compound & symmetry & system & method & remark & result \\
\hline
2H-WS2 & P63/mmc & S on W's site, in the growth that favours it most & r2SCAN+rVV10 with HSE06 band edges & - & defect formation energy at mid-gap 3.45 eV \\
V4O9 & Pnma & (100) face, O termination above V, O and O & r²SCAN & - & mean of the two principal surface stresses (tension positive) -1.3 N/m \\
TaSmNaKO5 & P4/nmm & Zr atom occupying a Sm lattice site (Zr(Sm)), defect formation energy minimized over growth conditions & r2SCAN with HSE06 band edges & further charges may be stable & defect formation energy at mid-gap 0.04 eV \\
MoLa2O6 & I4_1/acd & O vacancy defect (Vac(O)), Wyckoff position 16e (0.24, 0, 0.25), at the chemical potential limit most favorable to the defect & r2SCAN with HSE06 band edges & further charges may be stable & defect formation energy at mid-gap -0.17 eV \\
AlBeLa3S7 & P6_3 & F atom occupying a S lattice site (F(S)), Wyckoff 6c, x = 0.11, y = 0.59, z = 0.28, in the chemical potential limit that most favors the defect & r2SCAN with HSE06 band edges & further charges may be stable & formation energy at the VBM for charge state +1 -1.37 eV \\
BaFe4InO7 & P21 & (001) surface, ending in O over Fe, O and Fe & r2SCAN+U & - & filled surface-state level above Ev 0.22 eV; mean of the two principal surface stresses (tension positive) -0.7 N/m \\
Ta2O9Te2 & P2_1/c & Sb atom occupying a Te lattice site (Sb(Te)), on the 4e position, fractional coordinates 0.13, 0.64, 0.82 & HSE & - & ε(+1/0) − Ev 1.11 eV; Ec − ε(+1/0) 3.56 eV; ε(0/-1) − Ev 1.18 eV; Ec − ε(0/-1) 3.49 eV \\
Al7BN8 & Cm & (001) face, AlBN2 termination above Al2N2, from the bulk band edges & HSE & - & EA 1.91 eV \\